Computed values

| Compound | Case | Theory | Remark | Core-level Cu 2p3/2 binding energy (from the Fermi level, calibrated to one measured line) [eV] | Core-level Cu 2p3/2 binding-energy shift (relative to the substrate's own line) [eV] |
|---|---|---|---|---|---|
| bare Cu(111) | surface Cu atom (bonded to 9 Cu, and to Cl of the adsorbate; level with the adsorbate-free surface's top heavy atom; one of 3 alike) beside reacted ZnCl2 (split into ClZn (on Cu) and Cl (on Cu)), coverage 1.14 per nm² | RPBE ΔSCF on r²SCAN+rVV10 geometries | its lab check passed, but had no case like this; other products may be lower | 932.56 | -0.25 |